| formula | symmetry | functional | remark | heat of formation [eV atom⁻¹] | experimental value |
|---|---|---|---|---|---|
| LaVTe4 | P2/m | r²SCAN+D3(BJ)-ATM | doubtful: it includes the strain energy of another functional's geometry | -0.79 | - |
| Cr9Ag2CuO16 | P-4m2 | PBE+U | - | -1.93 | - |
| Zr2RuN3 | P-3m1 | WC | - | -1.42 | - |
| SnGeBi2Te5 | Cm | PBE | doubtful: it includes the strain energy of another functional's geometry | -0.14 | - |
| Sr2PH | P3m1 | PBE | - | -0.79 | - |
| Mo2W2Se5Te3 | P3m1 | MACE-MPA-0 (machine-learned potential) | doubtful: it includes the strain energy of another functional's geometry | -0.43 | - |
| W2TiRuO8 | Cm | LDA | doubtful: it includes the strain energy of another functional's geometry | -2.29 | - |
| CaSrTi2O6 | Amm2 | TPSS | doubtful: it includes the strain energy of another functional's geometry | -3.19 | - |
| B2NSb | P-6m2 | rev-vdW-DF2 | - | 1.64 | - |
| PbSiCSn | P3m1 | r2SCAN | doubtful: it includes the strain energy of another functional's geometry | 0.40 | - |
| LiMn2Te4 | Fd-3m | PBE | - | -0.35 | - |
| Sr2HfGeO6 | Fm-3m | PBE | - | -2.78 | - |
| GaSbSeTe2 | R3m | LDA | - | -0.20 | - |
| Ti4InAl3 | Cmmm | PET-OMAD-S (machine-learned potential) | - | -0.35 | - |
| B2Al3As3Sb2 | R3m | PBEsol | - | 0.08 | - |
| NbGe2 | Fddd | PBE | - | -0.32 | NbGe2 (hexagonal, P6222): formation enthalpy = -87.1 kJ/mol (298 K, derived from disproportionation temperature and thermodynamic data) |